Calculated properties

When Sc on Si's site next to interstitial C in 4H-SiC (space group P63mc) (4H polytype, charge 0, Cs symmetry, atom: the defect's C, with 1 C, 1 Si and 1 Sc as neighbours) is calculated with r2SCAN meta-GGA, the on-site force constant (stiffest axis, with all other atoms held) is 73.2 eV/Å², the on-site force constant (middle axis, with all other atoms held) is 16.2 eV/Å² and the on-site force constant (softest axis, with all other atoms held) is 7.33 eV/Å².

When a P vacancy with added F near the interface of pseudomorphic In0.5Ga0.5As on InP(001) (2.3 Å from interface 1 on the InP side) is calculated with HSE06 hybrid DFT (remark: one site in one model; not checked against measurements), the passivation reaction energy (negative if exothermic) exchanging atoms with F2 molecules (Fermi level at mid-gap of In0.5Ga0.5As) is -3.89 eV and the passivation reaction energy (negative if exothermic) from HF, releasing 1/2 H2 (Fermi level at mid-gap of In0.5Ga0.5As) is -0.98 eV.

We ran PW6B95-D3(BJ)//ωB97X-D3(BJ) on the gas-phase protolysis W(NH2)3Cl3 + NH3 → W(NH2)4Cl2 + HCl (remark: the same calculation in ωB97M-V missed its lab check on transition metals' reaction enthalpies) and found that its reaction enthalpy at 298 K is 56.1 kJ/mol.

We ran GGA-PBEsol on the band of the symmetric Hf-N stretch of N bonded to two C and Hf (mixed with the rock of CH3 bonded to N; symmetric N-C stretch of CH3 bonded to N; one mode per cell) at the reacting site after the step Hf(NMe2)4 → Hf(NMe2)3* + NMe2* on bare Ge(100), with buckled dimers (p(2×2)) (1.3 nm² cell) (remark: not checked against measurements; another conformer than in r2SCAN+rVV10; the product may have lower forms; rough, from few k-points) and found that its infrared intensity (per cell, summed over both in-plane directions) is 1.8 km/mol.

We ran HISS on an N dangling bond (backed by two Si) with Se in place of the N near the interface of nitrided SiO2 on Si0.75Ge0.25(110) strained to Si (0.2 Å from interface 2 on the Si0.75Ge0.25 side) (remark: one site in one model; shallow levels aren't counted) and found that its stable charge across the gap of Si0.75Ge0.25 is 0.00 e.

We ran DD-PBE0 on HSE06 geometries on S on P's site next to a vacancy of P in zinc-blende InP (space group F-43m) (charge +1, spin 1/2, about C1 symmetry, nucleus: In with 2 P at 2.63 to 2.71 Å and 2 In at 3.22 to 3.23 Å, 3.22 Å from the atom with the most spin) (remark: this charge is never the stable one; the isotropic part lacks core polarization) and found that its isotropic ¹¹⁵In hyperfine coupling a is -214 MHz and its axial ¹¹⁵In hyperfine coupling b (A∥ = a + 2b) is 59.3 MHz.

We ran r²SCAN on HSE06 geometries on the V_O–Mg_Zr pair in m-ZrO2 (charge +1, spin 1/2, on the O site with 3 Zr at a mean 2.09 Å, about C1 symmetry, nucleus: O with 1 Mg at 2.19 Å and 2 Zr at 2.21 to 2.31 Å, with the most spin) (remark: this charge is never the stable one; in a test radical the isotropic part was over 25% off the all-electron value) and found that its isotropic ¹⁷O hyperfine coupling a is -89.8 MHz and its axial ¹⁷O hyperfine coupling b (A∥ = a + 2b) is -115 MHz.

We ran r²SCAN+rVV10 on the band of the Hf-Cl stretch of Cl bonded to Hf (the higher in wavenumber of 2 such; one mode per cell) at the reacting site after the step Ge-O-H* + HfCl4 → Ge-O-HfCl3* + HCl (earlier: GeCl4 binds at O-H and loses Cl as HCl, then H2O replaces the grafted group's Cl with OH, releasing HCl (three times)) on hydroxylated α-cristobalite SiO2(101) (single silanols, 4.9 OH/nm²) (in-plane cell area of 1.6 nm²) (remark: the product may have lower forms) and found that its mean length of the stretching bonds is 2.306 Å and its Cartesian force constant between the bond's two atoms (along the bond) is 15.9 eV/Å².

We ran r²SCAN+rVV10 on the ligand transfer F* + Al(NMe2)3 → NMe2* + AlF(NMe2)2, which hands NMe2 to a top Li atom (originally bonded to 5 F) on LiF(100) (1.18 nm² cell) (remark: the saddle may be that of another motion) and found that its zero-point correction to the activation barrier (from the adsorbed state) is 0.00 eV and its zero-point correction to the transition-state energy (relative to the separated reactants) is 0.01 eV.

We ran DD-PBE0 on H_i in a-In-Ge-O (In:Ge = 5:1) (site-averaged, EF at the CBM, relative to ½H2) (remark: a learned potential made the glass; not checked against measurements; some of its traps are shallow in r2SCAN, and may ionise in a larger cell) and found that its formation energy (charge -1) is 0.41 eV.

When orthorhombic HfO2 (Pbcn, nonpolar) doped with 3.12 cation% Sc and 1.56 anion% H (fully relaxed, single Hf31ScO63H SQS) is calculated with r2SCAN meta-GGA (remark: not checked against measurements), the energy relative to the polar Pca21 phase is 28.5 meV per formula unit.

We ran rev-vdW-DF2 on an ordered monolayer of the thiol C12H23F3S (R-SH → RS* + ½ H2, R = 12,12,12-trifluorododecyl) on bare Ir(111) (3.93 molecules per nm², 1 per cell) (remark: this kind of calculation missed its lab check; such changes were mostly too negative) and found that its change in work function on coating is -0.84 eV.

When an O atom (bonded to 1 In and 2 Ga at 1.81 to 2.10 Å) in amorphous In-Ga-Zn-O (In:Ga:Zn = 1:4:1) (undefected host, quenched structure no. 3) is calculated with LAK on r²SCAN geometries (remark: such values missed their lab check; a learned potential made the glass; the sign means little, as η is near 1), the quadrupole coupling C_Q of ¹⁷O is -3.27 MHz.

When the Bi_Si defect in beta-Si3N4 (space group P6_3/m, #176) (charge 0, spin 1/2, about Cs symmetry, nucleus: N with 2 Si at 1.68 to 1.69 Å and 1 Bi at 2.09 Å, 3.48 Å from the atom with the most spin) is calculated with HSE06 hybrid DFT (remark: this charge is never the stable one), the net p spin on the atom (in its PAW sphere) is 0.105 electrons.

We ran DD-r²SCAN on the B_i defect in c-BN (overall spin moment 1 μB when the defect charge is +2, 0 μB when it is +1) (remark: one charge is never the lowest (negative U); one vibration describes it poorly; such values missed their lab check) and found that its Huang Rhys factor (charge +2, from the geometry of charge +1) is 13, its effective phonon energy (charge +2, along the +2/+1 configuration coordinate) is 90 meV, its Huang Rhys factor (charge +1, from the geometry of charge +2) is 30 and its effective phonon energy (charge +1, along the +2/+1 configuration coordinate) is 93 meV.

When the bond-cleaving attack of water, assisted by NH3, on the Si–N bond of the SiON cluster model Si(OSiH3)2(NH2)-NHSiH3 in the aqueous phase (explicit solvation by 3 further H2O, 1 mol dm⁻³ etchant, by an associative mechanism) is calculated with r²SCAN-D4/SMD//B3LYP-D4 (remark: this method missed its lab check), the Gibbs energy of the reactant complex relative to the separated reactants (25 °C) is 22.8 kJ/mol, the Gibbs energy of the first transition state relative to the separated reactants (Si-O forms and H transfer, 25 °C) is 36.2 kJ/mol, the Gibbs energy of the first intermediate relative to the separated reactants (adduct, 25 °C) is 33.0 kJ/mol, the Gibbs energy of the second transition state relative to the separated reactants (H transfer, 25 °C) is 33.1 kJ/mol, the Gibbs energy of the second intermediate relative to the separated reactants (adduct, 25 °C) is -6.9 kJ/mol and the Gibbs energy of the third intermediate relative to the separated reactants (adduct, 25 °C) is 4.9 kJ/mol.

We ran ωB97X-D3(BJ) on gaseous MoO2(NH2)(iPr-amd)⁻ (doublet, anion of: amido(N,N'-diisopropylacetamidinato)dioxomolybdenum) and found that its Mo-O distance (center to ligand) is 1.725 Å, its shortest Mo-N distance (center to ligand) is 2.012 Å, its longest Mo-N distance (center to ligand) is 2.324 Å, its smallest N-Mo-N angle is 57 degrees, its largest N-Mo-N angle is 94 degrees and its smallest N-Mo-O angle is 90 degrees.

When ZnO (space group P63mc) (wurtzite structure, in tension along [2-1-13], other stresses relaxed) is calculated with r2SCAN meta-GGA, the volume change (at 15% tensile strain) is 2.0 %, the volume change (at 17.5% tensile strain) is 1.9 %, the volume change (at 19% tensile strain) is 1.1 %, the volume change (at 19.6% tensile strain) is 0.8 %, the volume change (at 20% tensile strain) is 0.5 % and the volume change (at 20.3% tensile strain) is 0.3 %.

When a Zn atom (bonded to 4 O at 1.89 to 2.12 Å) in amorphous In-Ga-Zn oxide (In:Ga:Zn = 1:3:6) (defect-free, quenched sample 7) is calculated with LAK on r²SCAN geometries (remark: such values missed their lab check; a learned potential made the glass), the quadrupole coupling C_Q of ⁶⁷Zn is -22.3 MHz.

When inward diffusion of O at the Al/Ru-terminated RuAl(110) surface (the most weakly bound atom of an adsorbed layer of 10.5 O atoms/nm² (8 per cell), with the others left on the surface, from its most stable site on the surface to that up to 2.15 Å deep) is calculated with r²SCAN+rVV10 on rescaled rev-vdW-DF2 geometries (remark: not checked against measurements; the slab may have a lower magnetic state; the saddle leads to a state with another adatom moved), the overall barrier (without zero-point energy) is 1.36 eV.

We ran r²SCAN with HSE06 band edges on the B_O defect in corundum (Al2O3) (remark: the host's gap may be too narrow) and found that its transition level above valence band (+3/+2) is 3.93 eV and its transition level below conduction band (+3/+2) is 4.18 eV.

When the V_Al–N_i pair in Al (space group Fm-3m, #225) is calculated with PBEsol + defect scattering theory, the residual resistivity in the dilute limit is 4.88 μΩ cm per at.%.

We ran r²SCAN-D4 on a saddle from the learned potential OrbMol-v2 on the ligand-exchange pathway from RhF6 + AlI3 to RhF5I + AlFI2 in the gas phase (remark: not checked against measurements; DFT didn't confirm this saddle) and found that its transition-state electronic energy relative to the separated reactants (quartet path, step 2 of 2) is -291.2 kJ/mol.

When the Li_Zr defect in ordered Hf0.5Zr0.5O2 (space group P-1, #2) (alloy with an ordered atomic arrangement) is calculated with DD-RSH-CAM, the distance from the Li atom to its nearest neighbour, O (charge +1) is 1.90 Å, the displacement of the Li atom from the lattice site (charge +1) is 0.78 Å, the distance from the Li atom to its nearest neighbour, O (charge 0) is 1.90 Å, the displacement of the Li atom from the lattice site (charge 0) is 0.62 Å, the distance from the Li atom to its nearest neighbour, O (charge -1) is 1.93 Å and the displacement of the Li atom from the lattice site (charge -1) is 0.36 Å.

When the reaction W-O + NH3 → W-NH2 + H-O of one molecule with one W-O bond in WO3 (amorphous) (once reacted, at one 1.83-Å bond, selected as giving a low product energy, whose attacked W carries 6 O and whose leaving O carries 2 W set at 112° to the bond) is calculated with r²SCAN+rVV10 (remark: a learned potential made the glass; other bonds change too; its cells are open ones, with large voids; the attacked bond doesn't fully break), the Bader charge of the attacked W is 3.02 e, the Bader charge of the leaving O is -1.25 e, the Bader charge of the molecule's N is -1.23 e and the Bader charge of the transferred H is 0.69 e.

We ran PBEsol ΔSCF on r²SCAN+rVV10 geometries on a Cl atom (in Cl2Ti; bonded to Ti, and to Ti of the surface; one of 2 alike) of the adsorbed product of the step TiCl3* → TiCl2* + Cl* (earlier: TiCl4 dissociates at its bond to Cl) on bare TiN(100) (coverage 0.86 per nm²) (remark: its lab check passed, but had no case like this; the product may have lower forms) and found that its core-level Cl 2p3/2 binding energy (from the Fermi level, calibrated to one measured line) is 199.37 eV.

When the Gd_Al defect in MgAl2O4 spinel (space group Fd-3m, #227) is calculated with DD-RSH-CAM (remark: a charge may not be stable; a further charge may be stable), the lowest stable charge is -2 e.

We ran HSE06 (relaxed in HSE06) on a-In2O3:O_i (at a site where it rests at charge 0 as a peroxide ion, with O bonded to In at 2.20 Å, In at 2.49 Å, In at 2.58 Å, In at 2.65 Å, and O bonded to In at 2.21 Å, In at 2.27 Å, In at 2.31 Å, Fermi level at the conduction band minimum, against ½O2) (remark: a learned potential made the glass; not checked against measurements, and a related check on crystals missed; one site in one model; a lower form of another sort isn't counted) and found that its formation energy (charge -1) is 0.93 eV.

We ran GGA-PBEsol on diffusion of the interstitial C in bulk tetragonal MoSi2 (remark: the same calculation in r2SCAN missed its lab check) and found that its migration barrier is 0.40 eV.

When the Mo_Ti defect in tetragonal SrTiO3 (overall spin moment 0 μB when the defect charge is +2, 1 μB when it is +1) is calculated with r2SCAN meta-GGA (remark: depends on the cell's size; may include a distortion of the host itself; from an extrapolated curve; such values missed their lab check), the relaxation energy (charge +1, from the geometry of charge +2) is 0.63 eV and the Huang Rhys factor (charge +1, from the geometry of charge +2) is 11.

We ran LAK on r²SCAN geometries on InGaZnO4 (R3m) with Ti on 25% of the Zn sites (3.1×10²¹ cm⁻³) (crystal with Ga and Zn in separate layers, periodic array of neutral dopants, at the undoped r2SCAN lattice, site symmetry m, no spin-orbit coupling) (remark: the same calculation in HSE06 missed its lab check; another form is close in energy, and other methods may prefer it) and found that its calculated change in the band gap (undoped host with as many electrons in jellium) is 0.034 eV, its rise of the absorption edge (undoped host with as many electrons in jellium) is 2.003 eV, its optical effective mass (undoped host with as many electrons in jellium) is 0.644 m_e and its unscreened plasma energy (undoped host with as many electrons in jellium) is 2.56 eV.

We ran LAK on r²SCAN geometries on an O atom (bonded to 2 In and 3 Zn at 1.95 to 2.64 Å) in amorphous ternary oxide containing indium and zinc in a mole ratio of 2 to 1 (undefected host, quenched structure no. 4) (remark: such values missed their lab check; a learned potential made the glass) and found that its quadrupole coupling C_Q of ¹⁷O is 1.74 MHz.